According to HSE06-D3(BJ)//r²SCAN+rVV10 with a ωB97M-V cluster correction, the etch step (*Ge)Ge(OH)3 + H2O(g) → *GeH + Ge(OH)4(g) (H2O breaking the last Ge-Ge back bond; once the site has reacted with 2 H2O) on dimerized Ge(100)-(2×1) with one terminal Ge-H bond per dimer atom (supercell cross-section 1.28 nm²) (remark: r2SCAN+rVV10 missed its lab check on barriers; may include the relief of strain in an etched pit) has a reverse activation energy relative to the adsorbed products of 1.57 eV.
According to LAK on r²SCAN geometries, an O atom (bonded to 2 In; to 2 In and 1 Zn without the defect; 1.55 Å from the defect) at an O vacancy holding two H (charge +2; as one H on metal and a hydroxyl; the missing O was bonded to 2 In and 2 Zn; nearest metals Zn at 2.2 Å, In at 2.2 Å, Zn at 2.3 Å, In at 2.6 Å and In at 2.9 Å) in amorphous indium-zinc oxide (2:1 In:Zn) (remark: such values missed their lab check; a learned potential made the glass; includes a lasting rearrangement of the glass) has a ¹⁷O quadrupolar coupling constant C_Q of 4.13 MHz.
According to CCSD(T) with measured sublimation enthalpies, the reaction WH2Cp2(g) + 10 HCOOH(g) → W(s) + 20 CO(g) + 16 H2(g) has a reaction enthalpy at 298 K of 13.00 eV.
According to harmonic transition-state theory on RPBE//rev-vdW-DF2, the dissociation of MoBr4* into MoBr3* and Br* on the Si-terminated (112) surface of tetragonal MoSi2 precovered with 16.9 Si/nm² (cell cross-section 1.24 nm^2) (remark: the layer has a lower arrangement that the search missed; the saddle has no imaginary mode on a rigid slab; the surface itself rearranges; counts from the reactant's rearranged layer; may be too fast, as any rise to the separated fragments isn't counted) has a base-10 logarithm of the reactive sticking coefficient at 300 °C of 0.0.
At the HSE06 ΔSCF on r²SCAN+rVV10 geometries level, a C atom (in C8H23OSb2Si2; bonded to 3 H and C) of the adsorbed product of the step O-Sb(OEt)2* + Sb(SiMe3)3 → O-Sb(OEt)(Sb(SiMe3)2)* + SiMe3(OEt) (earlier: Sb(OEt)3 binds at O-H and loses OEt as EtOH) on silanol-terminated SiO2 (α-cristobalite, (101) face) with 4.9 single ≡Si–OH sites per nm² (adsorbate coverage of 0.61 per nm²) (remark: not checked against measurements; the product may have lower forms; less sure, as electrons probably drifted into a level that the hole pulls down) shows a core-level C 1s binding-energy shift (relative to C bonded to 3 H and C in gaseous Sb(OEt)3) of -0.17 eV.
According to TASK on r²SCAN geometries, hexagonal wurtzite-phase CdS, space group P6₃mc (No. 186), with Al on 6.25% of the Cd sites (1.2×10^21 cm^-3) (without spin-orbit coupling, r2SCAN+rVV10 cell size and shape kept as before doping, periodically spaced neutral dopants) (remark: the same calculation in HSE06 missed its lab check) has a m*_opt ∥ c (undoped host, rigid bands, same n) of 0.495 m0 and a conductivity effective mass perpendicular to c (pristine host, rigid-band model, same electron density) of 0.549 m0.
According to r²SCAN + T-matrix, Y_B in zinc-blende BP (neutral, Y relaxed off-center) (remark: not checked against measurements) has a lowest frequency of resonant phonon scattering, identified from phase shifts, sharp or broad of 2.6 THz.
At the HSE06 ΔSCF on r²SCAN geometries level, the Cu_i–Zr_Hf center in monoclinic HfO2 (P21/c) (charge -1, atom: Zr with 7 O at 2.12 to 2.30 Å and 1 Cu at 2.58 Å, part of the defect) (remark: such values missed their lab check, which had only other elements) shows a Zr 3d XPS chemical shift vs. Zr on the Hf site (q = 0) of -1.77 eV.
At the harmonic transition-state theory on RPBE//rev-vdW-DF2 level, the bond scission of adsorbed SiH2I that gives SiH2* and I* on molybdenum (111) (remark: no saddle, as the path falls straight to the products; a reactant or product has no intact minimum) shows a log10 of the reverse reaction rate per site in s⁻¹ at unit coverages and 300 °C of -3.5.
At the HSE06 on r²SCAN+rVV10 geometries level, zinc blende ZnO with Ga on 12.5% of the cation sites and compensating vacancies on 6.25% of the cation sites (stress-free, one quasi-random Zn39Ga6O48 cell) (remark: not checked against measurements) shows a ΔE relative to wurtzite of 30.9 meV per formula unit.
According to r²SCAN+rVV10//rev-vdW-DF2, the reaction SiHCl3* → SiCl3* + H* on Si-terminated Mo3Si(110) precovered with 3.0 CO per nm² (1.35 nm² cell) (remark: the same calculation in rev-vdW-DF2 missed its lab check on clean surfaces' barriers) has an ETS − EIS, with the adsorbed reactant as initial state of 0.08 eV.
According to r²SCAN on HSE06 geometries, the F_i–In_Ga center in wurtzite GaN (charge 0, spin 1/2, about C1 symmetry, nucleus: F with 2 Ga at 1.86 to 2.01 Å, part of the defect, 2.19 Å from the atom with the most spin) (remark: this charge is never the stable one) has a Voronoi spin population of the atom of 0.071 electrons.
At the r²SCAN + Landauer transport level, Ru substituting for Sc at the Σ11 (113)[1-10] symmetric tilt grain boundary of L1₂ Al3Sc (areal solute density 0.9 atoms/nm²) (remark: this method missed its lab check on pure metals' clean boundaries; may not be converged) shows a change in specific resistance relative to the clean grain boundary of 0 fΩ m², a resistance-area product of 1.74 fΩ m², an average reflection probability R of 49.9 % and a Landauer conductance per unit area of 0.2868 ×10¹⁵ S/m².
At the transition-state theory with Eckart tunneling on PBE0-D3(BJ)//ωB97X-D3(BJ) level, the gas-phase protolysis Ta(CH3)3Cl2 + CH3C(O)OH → Ta(CH3C(O)O)(CH3)3Cl + HCl (remark: the same calculation in ωB97M-V missed its lab check on rates) shows a log10(k∞/cm³ molecule⁻¹ s⁻¹) at 100 °C of -15.2, a log10(k∞/cm³ molecule⁻¹ s⁻¹) at 200 °C of -15.2, a log10(k∞/cm³ molecule⁻¹ s⁻¹) at 300 °C of -15.2 and a log10(k∞/cm³ molecule⁻¹ s⁻¹) at 400 °C of -15.1.
According to r²SCAN on HSE06 geometries, the V_La–Hf_La center in hexagonal La2O3 (P-3m1) (charge +1, spin 1/2, about C1 symmetry, nucleus: O with 1 O at 1.33 Å and 2 La at 2.63 to 2.79 Å, part of the defect and with the most spin) (remark: a lower, rearranged state exists) has a ¹⁷O quadrupolar coupling constant CQ of 16.3 MHz and a Voronoi spin population of the atom of 0.531 electrons.
At the RPBE ΔSCF on r²SCAN+rVV10 geometries level, a C atom (bonded to 2 C and N; one of 2 alike) of intact adsorbed benzotriazole on bare NiSi (010) substrate (Pnma axes, b < a, c) (adsorbate coverage of 0.89 per nm²) (remark: not checked against measurements; the thin slab distorts; the surface is metastable, as it has a lower form) shows a core-level C 1s binding-energy shift (relative to C bonded to N and 2 C in gaseous benzotriazole, a mean over 2 such atoms, after adding the adsorbate-free surface's work function) of -1.33 eV.